Computed values

crystal  symmetry  case  experimental value  theory  remark  result
B2PSb  R3m  -  -  GW (G0W0@HSE06)  -  calculated direct band gap 2.396 eV
GeC  R-3m  -1.5% biaxial strain in the (10-10) plane  -  PET-OMat-S (machine-learned potential)  -  average volume per atom 12.2 Å³ per atom
SnGe6C  Pm  -  -  DFT (PBEsol)  -  density of states N(E) averaged over approximately E_F ± 0.4 eV 0.169 states/eV per atom; largest normal-mode wavenumber at the simulation cell's Brillouin-zone center 611.3 cm⁻¹
SrPb2O2I2  C2/m  -  -  vdW-DF-cx  -  Voigt–Reuss–Hill shear modulus 13.36 GPa; isotropic Young's modulus in the Voigt–Reuss–Hill (VRH) scheme 34.23 GPa; Poisson's ratio (Hill) 0.282; aggregate compressional wave velocity V_P 2.577 km s⁻¹; polycrystalline shear wave velocity 1.421 km s⁻¹
YTiS  P4/nmm  -  -  MACE-MPA-0 (machine-learned potential)  -  incompressibility 82 GPa
Mg4ZnCdAs4  Cm  -  -  r2SCAN meta-GGA  -  average volume per atom 20.8 Å³ per atom
CrAu2  Fmmm  -  -  r2SCAN meta-GGA  -  density of states N(E) averaged over approximately E_F ± 0.4 eV 0.400 states/eV per atom; largest atomic spin magnetic moment 3.770 μB
wurtzite magnesium telluride  -  -  band gap = 3.49 eV (β, wurtzite, direct)  DD-RSH-CAM  -  calculated direct band gap 3.649 eV
Fr2K2OBr2  I4/mmm  -  -  r2SCAN+D3(BJ)-ATM  -  formation energy per atom -1.75 eV atom⁻¹
Mg2CdZnS4  R3m  -  -  HSE06 hybrid DFT  -  calculated electronic band gap 3.04 eV
Ba2ScRuO6  R-3m  fixed Ba2LaRuO6 cell  -  r2SCAN meta-GGA  without LO-TO splitting  highest Γ-point phonon frequency 600 cm⁻¹
LaCuO3  R-3c  -  a = 5.499, c = 13.217 Å (trigonal)  r2SCAN meta-GGA  -  a 5.487 angstrom; unit-cell edge length c 13.18 angstrom; calculated density 7.263 g cm⁻³; average nearest-neighbor distance 2.052 angstrom; average distance between La and its 9 nearest neighbours 2.640 angstrom
Ca2Zr3O8  C2/m  -  -  DFT (PBEsol)  -  calculated electronic band gap 3.76 eV
D022 TaPt3  I4/mmm  -  -  r2SCAN meta-GGA  -  calculated density 20.41 g cm⁻³; average nearest-neighbor distance 2.783 angstrom; a 3.936 angstrom; unit-cell edge length c 8.048 angstrom; average Pt-site bond length (12 nearest neighbors) 2.804 angstrom
ZrTiPd2Cu2In2  P-4m2  -  -  HSE06 hybrid DFT  -  average volume per atom 16.5 Å³ per atom
BaBiBO4 (barium bismuth oxyborate)  C2/m  -  -  TM  -  calculated direct band gap 3.397 eV